Computed values

[r2SCAN with HSE06 band edges] lithiowodginite (LiTa₃O₈), Ta vacancy, site 8f at 0.24 0.09 0.75: (+2/+3) charge transition level above the VBM = 0.86 eV, (+2/+3) charge transition level below the CBM = 4.08 eV, (-1/0) charge transition level above the VBM = 2.04 eV, (-1/0) charge transition level below the CBM = 2.91 eV, (-2/-1) charge transition level above the VBM = 2.25 eV, (-2/-1) charge transition level below the CBM = 2.69 eV
[r²SCAN] anatase TiO₂ (I4₁/amd), titanium–oxygen divacancy (remark: the host may rearrange around v_O–v_Ti(+2); a lower state of v_O–v_Ti(+2) may be missing; the host may rearrange around v_O–v_Ti(+1)): (+1/+2) charge transition level above the VBM = 0.41 eV
[r2SCAN with HSE06 band edges] O3 Pb1 Ti1 (C2/c), O vacancy, site 8f at 0.1 0.32 0.42 (remark: further charges may be stable): (0/+2) charge transition level above the VBM = 2.98 eV, (0/+2) charge transition level below the CBM = 0.88 eV
[HSE] O9 Ta2 Te2 (P2₁/c), O self-interstitial: (+1/+2) charge transition level above the VBM = 1.70 eV, (+1/+2) charge transition level below the CBM = 2.97 eV, (-2/+1) charge transition level above the VBM = 2.10 eV, (-2/+1) charge transition level below the CBM = 2.58 eV
[r2SCAN with HSE06 band edges] As2 Cu1 Ga3 Se2 (P4̄m2), Si dopant on a Ga site, site 1d at 0 0 0.5: (0/+1) charge transition level above the VBM = 0.96 eV, (0/+1) charge transition level below the CBM = 0.01 eV
[HSE] BeGeP2 (I-42d), C on P's site: (-1/0) charge transition level above the VBM = 0.06 eV, (-1/0) charge transition level below the CBM = 1.56 eV
[HSE] KNd(SO₄)₂·H₂O (P2₁/c), N dopant on an O site, site 4e at 0.3 0.54 0.53 (remark: 4f levels left out): (0/+1) charge transition level above the VBM = 2.41 eV, (0/+1) charge transition level below the CBM = 5.12 eV, (-1/0) charge transition level above the VBM = 3.45 eV, (-1/0) charge transition level below the CBM = 4.08 eV
[DD-RSH-CAM] Cd2 S3 Zn1 (Imm2), H interstitial defect: (-1/+1) charge transition level above the VBM = 2.58 eV, (-1/+1) charge transition level below the CBM = 0.38 eV